First-principles data

Calculations on Ba3WS6 (Fm-3m) with PBE yield a lattice parameter a of 10.54 Å, a volumetric mass density of 4.466 g/cm^3, an avg. NN distance rNN of 2.699 Å, a distance from tungsten to the closest atom in its first coordination shell of 2.374 Å and a longest W bond length in the first coordination shell of 2.374 Å.
With PBE, we obtain for Zr₅CuPb₃ (P6₃/mcm) ((0001)-plane biaxial strain: +1%) a lattice parameter a of 8.872 Å, a lattice parameter c of 5.924 Å, a volumetric mass density of 9.386 g/cm^3, an avg. NN distance rNN of 2.876 Å, a distance from copper to the closest atom in its first coordination shell of 2.723 Å and a longest Cu bond length in the first coordination shell of 2.962 Å.